Calculated properties

formula  symmetry  case  measured  functional  remark  result
Cu₃Bi  P6₃/mmc, No. 194  -  -  DFT-r2SCAN  -  density 10.37 g/cm³; mean distance to the nearest neighbour 2.606 Å; lattice constant a 5.963 Å; lattice constant c 4.157 Å; mean distance from the Bi site to its 12 nearest neighbours 2.936 Å
La3RhCd3Sn2  P-62m  -  -  DFT-r2SCAN  -  density 7.675 g/cm³; mean distance to the nearest neighbour 2.927 Å; lattice constant a 7.518 Å; lattice constant c 4.837 Å; mean distance from the Cd site to its 6 nearest neighbours 2.971 Å
W₃S₂  I4/mmm, No. 139  -  -  r2SCAN+rVV10  -  density 12.34 g/cm³; mean distance to the nearest neighbour 2.538 Å; lattice constant a 2.913 Å; lattice constant c 19.53 Å; mean distance from the W site to its first shell of neighbours 2.765 Å
SeO₂  Fm3̄m, No. 225  -  SeO2 (selenolite, P42/mbc): density = 4.162 g/cm³  rev-vdW-DF2  -  density 5.639 g/cm³; mean distance to the nearest neighbour 2.198 Å; lattice constant a 5.075 Å; shortest distance from Se to another atom 2.198 Å
Ta₄VFe₃  I4/mmm, No. 139  -  -  DFT-PBEsol  -  density 13.87 g/cm³; mean distance to the nearest neighbour 2.629 Å; lattice constant a 4.301 Å; lattice constant c 24.39 Å; mean distance from the V site to its 8 nearest neighbours 2.644 Å
Be₂Zn₃S₄Te  R3m, No. 160  -  -  DFT-r2SCAN  -  density 4.078 g/cm³; mean distance to the nearest neighbour 2.269 Å; lattice constant a 3.779 Å; lattice constant c 46.42 Å; mean distance from the Be site to its first shell of neighbours 2.284 Å
Cs₂SnH₅F  I4mm, No. 107  -  -  DFT-r2SCAN  -  density 3.738 g/cm³; mean distance to the nearest neighbour 2.159 Å; lattice constant a 6.215 Å; lattice constant c 9.399 Å; mean distance from the Cs site to its 12 nearest neighbours 3.201 Å
Ag₂CdGeSSe₃  Aem2, No. 39  -  -  DFT-HSE06  -  density 5.396 g/cm³; mean distance to the nearest neighbour 2.425 Å; lattice constant a 8.194 Å; lattice constant b 8.292 Å; lattice constant c 12.13 Å
PbCoS₂  P4/nmm, No. 129  spins alternating (100) planes  -  DFT-PBEsol  -  density 7.420 g/cm³; mean distance to the nearest neighbour 2.400 Å
C6H8As2O4S  P21/m  -  -  HSE06+D3  -  density 1.851 g/cm³; mean distance to the nearest neighbour 1.243 Å; lattice constant c 11.96 Å; β of the conventional cell 98.17 °; mean distance from the As site to its first shell of neighbours 1.592 Å
NiMo₅Ir₂  P4̄m2, No. 115  -  -  DFT-r2SCAN  -  density 12.92 g/cm³; mean distance to the nearest neighbour 2.495 Å; lattice constant a 4.906 Å; lattice constant c 4.928 Å; mean distance from the Ni site to its 14 nearest neighbours 2.835 Å
C₈H₅ClAs₄  P1̄, No. 2  -  -  r2SCAN+D3(BJ)  -  density 2.688 g/cm³; mean distance to the nearest neighbour 1.366 Å; lattice constant a 4.147 Å; lattice constant b 11.86 Å; lattice constant c 12.56 Å; mean distance from the As site to its 2 nearest neighbours 1.851 Å
Hf₃TiC₂S₂  P6̄m2, No. 187  -  -  DFT-r2SCAN  -  density 9.792 g/cm³; mean distance to the nearest neighbour 2.345 Å; lattice constant a 3.338 Å; lattice constant c 23.60 Å
MnS  P6₃mc, No. 186  -  density = 3.248 g/cm³ (wurtzite), a = 3.985, c = 6.45 Å (wurtzite, 298 K)  DFT-HSE06  not the ground state  density 3.144 g/cm³; mean distance to the nearest neighbour 2.461 Å; lattice constant a 4.043 Å; lattice constant c 6.491 Å; mean distance from the Mn site to its 4 nearest neighbours 2.462 Å
Hf₄NbFe₅  P4/mmm, No. 123  spins alternating (100) planes  -  DFT-PBEsol  -  density 12.36 g/cm³; mean distance to the nearest neighbour 2.655 Å
Li₃Cu₃P₂S₈  P1, No. 1  -  -  DFT-HSE06  -  density 2.974 g/cm³; mean distance to the nearest neighbour 2.163 Å; lattice constant a 6.101 Å; lattice constant b 6.324 Å; lattice constant c 7.669 Å; mean distance from the Li site to its 4 nearest neighbours 2.450 Å
SrScFe₄Ge₄  C2/m, No. 12  -  -  DFT-PBEsol  -  density 6.831 g/cm³; mean distance to the nearest neighbour 2.448 Å; lattice constant a 11.08 Å; lattice constant b 3.903 Å; lattice constant c 7.737 Å; β of the conventional cell 110.0 °
SrAsP2  P-1  -  -  DFT-HSE06  -  density 3.962 g/cm³; mean distance to the nearest neighbour 2.434 Å; lattice constant a 4.641 Å; lattice constant b 6.824 Å; lattice constant c 7.021 Å; mean distance from the Sr site to its 10 nearest neighbours 3.330 Å
LaInSe₂  R3m, No. 160  -  -  DFT-r2SCAN  -  density 5.294 g/cm³; mean distance to the nearest neighbour 3.064 Å; lattice constant a 4.390 Å; lattice constant c 23.21 Å; mean distance from the La site to its 6 nearest neighbours 3.024 Å
CaZnSSe  P6₃mc, No. 186  -  -  DFT-HSE06  -  density 3.300 g/cm³; mean distance to the nearest neighbour 2.469 Å; lattice constant a 4.263 Å; lattice constant c 13.84 Å; mean distance from the Ca site to its 4 nearest neighbours 2.702 Å
Lu₂Nb₂SiO₉  C2/m, No. 12  -  -  DFT-PBEsol  -  density 7.098 g/cm³; mean distance to the nearest neighbour 1.879 Å; lattice constant a 16.65 Å; lattice constant b 5.545 Å; lattice constant c 7.997 Å; β of the conventional cell 116.2 °
Co₃C  R3̄c, No. 167  -  Co3C (Pnma): density = 8.07 g/cm³ (X-ray density)  DFT-r2SCAN  -  density 8.124 g/cm³; mean distance to the nearest neighbour 1.880 Å; lattice constant a 4.585 Å; lattice constant c 12.72 Å; mean distance from the Co site to its 2 nearest neighbours 1.880 Å
CsTlLi₂Br₄  I4̄2m, No. 121  -  -  DFT-PBEsol  -  density 4.288 g/cm³; mean distance to the nearest neighbour 2.831 Å; lattice constant a 7.454 Å; lattice constant c 9.350 Å; mean distance from the Li site to its 2 nearest neighbours 2.651 Å
TiNi₄Cd₃  I4/mmm, No. 139  -  -  DFT-r2SCAN  -  density 8.987 g/cm³; mean distance to the nearest neighbour 2.632 Å; lattice constant a 4.085 Å; lattice constant c 13.73 Å; mean distance from the Cd site to its first shell of neighbours 2.818 Å